First-principles data

KAg2Br4 [#15] | r2SCAN+rVV10 | mean K Bader volume 20.9 Å³ | mean Ag Bader volume 20.6 Å³ | mean Br Bader volume 35.2 Å³
Ba2CaCuGa2F14 [#15] | DFT (r2SCAN) | site-projected magnetic moment of Cu 0.78 μB
AgBiFe2O6(O2) [#1] | r2SCAN+U shifted to the HSE06 gap | 589 nm refractive index for polarization 30° off the c-axis 2.37 | index of refraction at 589 nm along a principal axis tilted 43° from a 2.85 | RI at 589 nm (vibration direction 26° from b) 3.07
Tl2BaTcI8 [#2] | r2SCAN+rVV10 | volume 40.5 Å³/atom
Ag3AuSe2 [#155] | r2SCAN shifted to the HSE06 gap | long-wavelength limit of the optical refractive index n∞ 3.24 | high-frequency dielectric constant ε∞ 10.5 | refractive index at 589 nm 3.85 | Δn (long-wavelength limit) 0.406 | birefringence (λ = 589 nm) 0.688 | direct optical absorption onset E_onset at 1 μm⁻¹ 1.22 eV
KMoH2Cl8 [#2] | r2SCAN+U+rVV10 | hole mass mh at 6 degrees from [01−1] 3.1 m_0 | hole mass mh at 12 degrees from [1−1−1] 6.3 m_0
La6MnTe2 [#189] | r2SCAN+rVV10 (remark: metallic, and in good metals electrons carry most of the heat) | Pugh's ratio B/G 1.95 | speed of sound (longitudinal) 3.24 km/s | transverse sound velocity 1.79 km/s | average elastic wave velocity vm 1.99 km/s | Debye temperature 187 K | κph,min 0.38 W/m-K
Rh2CuIn [#225] | DFT (r2SCAN) | occupation n_4d per Rh atom 8.5 | centre of gravity of the occupied Rh 4d states with respect to the Fermi energy -1.94 eV | occupation n_3d per Cu atom 9.7 | centre of gravity of the occupied Cu 3d states with respect to the Fermi energy -2.17 eV | occupation n_5s per In atom 1.1 | centre of gravity of the occupied In 5s states with respect to the Fermi energy -6.17 eV
Cs2SbH [#62] | r2SCAN+rVV10 | energy separation between the two highest valence bands 0.00 eV
CaYGa [#62] | DFT (r2SCAN) | volume 27.0 Å³/atom
Dy3Co11B4 [#191] | DFT (r2SCAN) | E_f -0.31 eV/atom
K3CuSn4 [#59] | DFT (r2SCAN) | hull distance 2 meV/atom | cohesive energy (E_coh) 2.72 eV/atom | density ρ 3.84 g/cc | formation energy with SOC -0.283 eV/atom
TiCu3Ga [#63] | DFT (r2SCAN) | volume 12.9 Å³/atom
C9H12N2O2S [#4] | r2SCAN+rVV10 | electron density-of-states effective mass 4.3 m_0 | CB effective density of states at room temperature 2.2e+20 cm^-3 | energy separation to the next conduction band 0.23 eV | hole effective mass 7.0 m_0 | hole density-of-states effective mass 7.9 m_0 | effective density of states for holes at room temperature 5.5e+20 cm^-3
Pb7TeBr12 [R-3] | r2SCAN+rVV10 | hull distance 63 meV/atom | cohesive energy (E_coh) 3.04 eV/atom | density ρ 5.54 g/cc | formation energy with SOC -0.841 eV/atom
HfNb2Te2 [#139] | r2SCAN+rVV10 | occupation n_5p per Te atom 4.2 | centre of gravity of the occupied Te 5p states with respect to the Fermi energy -4.10 eV
(NO)(IF5)(NO3) [#2] | r2SCAN+rVV10 | K0 16 GPa
C12H9CdN3O4 [#2] | r2SCAN+rVV10 | elastic stiffness constant C24 4.7 GPa | elastic stiffness constant C25 3.4 GPa | elastic stiffness constant C26 0.7 GPa | elastic stiffness constant C34 -0.2 GPa | elastic stiffness constant C35 -0.8 GPa | elastic stiffness constant C36 -0.4 GPa
Co24Al5 [#217] | DFT (r2SCAN) | volume 11.3 Å³/atom
Ra2Cu2NpS5 [#12] | DFT (r2SCAN) | minimum Cu–S interatomic distance 2.31 angstrom | minimum Np–S interatomic distance 2.67 angstrom | minimum Ra–S interatomic distance 3.15 angstrom
ScZr2TaO [#123] | DFT (r2SCAN) | absolute value of eQV_zz/h at the zirconium nucleus 11.6 MHz | highest nuclear quadrupole resonance frequency of zirconium 3.43 MHz | electric field gradient Vzz at Ta 4.72 ×10²¹ V/m² | tantalum electric field gradient (EFG) asymmetry parameter 0.00 | absolute value of eQV_zz/h at the tantalum nucleus 362 MHz | highest nuclear quadrupole resonance frequency of tantalum 77.5 MHz
Ba3In2TeO9 [#164] | DFT (r2SCAN) | mean Ba Bader volume 22.3 Å³ | mean In Bader volume 11.1 Å³ | mean Te Bader volume 8.4 Å³ | mean O Bader volume 13.4 Å³
CrCoRu [#11] | DFT (r2SCAN) (remark: metallic, and in good metals electrons carry most of the heat) | Pugh's ratio B/G 1.64 | speed of sound (longitudinal) 5.66 km/s | transverse sound velocity 3.28 km/s | average elastic wave velocity vm 3.64 km/s | Debye temperature 468 K | κph,min 1.3 W/m-K
PdPt5Ag2 [#139] | DFT (r2SCAN) (remark: metallic, and in good metals electrons carry most of the heat) | Pugh's ratio B/G 3.57 | speed of sound (longitudinal) 4.00 km/s | transverse sound velocity 1.81 km/s | average elastic wave velocity vm 2.04 km/s | Debye temperature 242 K | κph,min 0.68 W/m-K